{"formula": "O interstitial in amorphous InGaZnO₄ (cooling rate 270 K/ps)", "case": "at a site where it rests at charge 0 as a peroxide ion, with O bonded to Ga at 1.95 Å, Zn at 2.02 Å, and O bonded to Zn at 1.95 Å, In at 2.15 Å, Fermi level at the conduction band minimum, against ½O2", "xc": "HSE06", "remark": "a learned potential made the glass; not checked against measurements, and a related check on crystals missed; a single hole may be bound too weakly; one site in one model", "E_form, charge state -1 [eV]": 0.05}
{"formula": "Zn on Al's site near the interface of amorphous Al2O3 on amorphous InGaZn4O7", "case": "0.9 Å into the amorphous Al2O3 from interface 1, at a site bonded to 4 O, Fermi level at the VBM of amorphous InGaZn4O7, against hcp Zn and fcc Al", "xc": "HISS", "remark": "one site in one model; a hybrid's energy for a metal is a doubtful reference; not checked against measurements", "E_form(q = 0) [eV]": 6.24, "E_form(q = -1) [eV]": 7.36}